Crystal, Symmetry, Functional, Computed Eg (direct) [eV]
Tl3U2PuTe6, "C2/m, no. 12", DFT-HSE06, 1.15